First-principles data

At the r2SCAN+U level, FeMgCuO3 (space group P2_1/c) shows a calculated band gap of 1.08 eV. According to DFT (r2SCAN), AuYF6 (space group P4/mnc) has an energy of formation of -2.82 eV per atom. At the DFT (r2SCAN) level, IrNiMnScY (space group Pnma) shows a volume of 18.1 Å³ per atom. At the DFT (r2SCAN) level, Nb2TaC3 (space group C2/m) shows an energy of formation of -0.66 eV per atom. At the DFT (r2SCAN) level, BiCa2SrN3 (space group P4mm) shows an energy of formation of -0.70 eV per atom. According to DFT (r2SCAN), ZnLaO2 (space group P-1) has an energy of formation of -2.61 eV per atom. At the hybrid DFT (HSE06) level, SrO2 (space group Cmmm) shows a calculated least direct gap of 5.10 eV and a calculated band gap with spin-orbit coupling of 4.75 eV. At the DFT (r2SCAN) level, the (001) surface plane of TiMnCa2Sr2Ge2O12 (space group P1) shows a surface energy of 1.28 J/m². At the DFT (r2SCAN) level, AlMn6Ge (space group P4/mmm) shows an energy of formation of -0.18 eV per atom. According to r2SCAN+U, VAg2CaO4 (space group P-1) has an energy of formation of -2.02 eV per atom. According to DFT (r2SCAN), Ni2FeGe2 (space group Cm) has an energy of formation of -0.16 eV per atom. According to r2SCAN+U+rVV10, MnCdGeO4 (space group Pnma) has an energy of formation of -1.82 eV per atom.